Calculated properties

Q: What does WC give for TiInNi2O6 (R3) (remark: doubtful: it includes the strain energy of another functional's geometry)?
A: The energy of mixing ΔE_mix (reference states: InNiO3 and TiNiO3, both in space group R3c) is 14.19 meV per atom.